DFT results

D022 niobium trialuminide, +2% [110] uniaxial strain; optB88-vdW; theoretical band gap: 0.0 eV; vs expt.: unstrained NbAl3 (phase not stated): band gap = 0 eV (metallic, no gap)